DD-RSH-CAM gives the point defect Ba_Si in zircon (ZrSiO4) a dNN(Ba–O) at q = +3 of 2.37 Å, a Δr(Ba) from the lattice site, q = +3 of 0.94 Å, a dNN(Ba–O) at q = +1 of 2.31 Å, a Δr(Ba) from the lattice site, q = +1 of 0.81 Å, a dNN(Ba–O) at q = 0 of 2.29 Å and a Δr(Ba) from the lattice site, q = 0 of 0.84 Å.